Calculated properties

At the level of a mean-field microkinetic model on RPBE//rev-vdW-DF2 (worse than guessing on published processes), thermal ALD of CuAl2 on Al/Cu-terminated θ-CuAl2(101) from Cu(hfac)2, then Al(CH3CH(CH2)CH3)3 (doses: 10 Pa for 2 s then 100 Pa for 10 s, with 5 s purges, hfac: hexafluoroacetylacetonate) (remark: this model missed its lab check; the precursor already loosens a ligand as it lands; the model has no sink for the precursor's carbon, so any that stays limits growth; saturation is unsure, as dense layers rebuild the surface; no growth of CuAl2, with solid AlF3 favoured; that may be false, as this functional puts deposition too far uphill) shows a net per-cycle Al growth at 100 °C of 0.00 atoms/nm² and a net per-cycle Cu growth at 100 °C of 0.00 atoms/nm².
According to transition-state theory on r2SCAN+rVV10, the reaction C3H8(g) → CH(CH3)2* + H* (dissociative adsorption; CH(CH3)2 goes to the In atom and H to the N atom) at two top atoms that face each other across a trough (bare In and bare N) on clean InN(10$\bar{1}$0) surface (periodic surface cell, 1.61 nm²) (remark: this method missed its lab check on barriers) has a log₁₀ of the rate of crossing the barrier from the gas, per free site, in s⁻¹, at p = 1 Torr and T = 400 °C of -0.3, a log₁₀ of the rate of crossing the barrier from the gas, per free site, in s⁻¹, at p = 1 Torr and T = 550 °C of 0.1, a log₁₀ of the rate of crossing the barrier from the gas, per free site, in s⁻¹, at p = 1 Torr and T = 700 °C of 0.4, a log10(k/s⁻¹) from the adsorbed state at 400 °C of 7.1, a log10(k/s⁻¹) from the adsorbed state at 550 °C of 8.0 and a log10(k/s⁻¹) from the adsorbed state at 700 °C of 8.6.
At the r2SCAN+rVV10 level, the band of the Si-O stretch of OH bonded to Si (mixed with the bend of OH bonded to Si; motion of the slab's own bonds; the lower in wavenumber of 2 such; 2 modes per cell) at the reacting site after the step Hf-O-H* + HfCl4 → Hf-O-HfCl3* + HCl (earlier: HfCl4 binds at O-H and loses Cl as HCl, then H2O replaces the grafted group's Cl with OH, releasing HCl (three times)) on Q³ α-cristobalite SiO$_{2}$(101) surface (4.9 SiOH nm⁻²) (supercell cross-section 1.6 nm²) (remark: such values missed their lab check in r2SCAN+rVV10; the product may have lower forms) shows a lower end of the band's harmonic frequency range of 900 cm⁻¹, a position of the band's highest-lying mode in the harmonic approximation of 909 cm⁻¹, a harmonic frequency (E ⊥ surface) of 900 cm⁻¹ and a harmonic wavenumber for an electric field parallel to the surface of 906 cm⁻¹.
At the r2SCAN+rVV10 level, the etch step (*Ge)(*GeH)Ge(OH)2 + HF(g) → (*Ge)GeF(OH)2 + *GeH2 (HF breaking the Ge-Ge chain bond; once the site has reacted with 1 H2O) on Ge(110), with one H on each top Ge atom (1.36 nm² cell) shows a zero-point energy correction to the barrier relative to the adsorbed reactant of -0.16 eV, a ZPE correction to E$_{TS}$ (referenced to the separated reactants) of -0.08 eV, a vibrational zero-point correction to ΔE$_{ads}$ of the unreacted molecule of 0.08 eV and a ZPE correction to ΔE$_{rxn}$ (product relative to separated reactants) of 0.01 eV.